Calculated properties

According to LAK on r2SCAN geometries, a Zn atom (neighbours O at 1.90, 2.01 and 2.04 Å; H at 1.63 Å; nearest metal Zn at 2.68 Å; 1.63 Å from the defect) at an O vacancy holding one H (charge 0; as H on metal; the missing O was bonded to 1 In, 1 Ga and 2 Zn; nearest metals Zn at 1.7 Å, In at 2.1 Å, Ga at 2.3 Å, Zn at 2.4 Å and In at 3.4 Å) in a-InGaZnO₄ (cooling rate 270 K/ps) (remark: a learned potential made the glass; it may ionize in a larger cell; this form is never the stable one in HSE06) has a l = 0 component of the spin population in the atom's PAW augmentation sphere of 0.021 electrons, a p contribution to the atom's net spin in its projector augmented-wave (PAW) sphere of 0.019 electrons and a d-orbital spin population in the atom's PAW sphere of 0.008 electrons.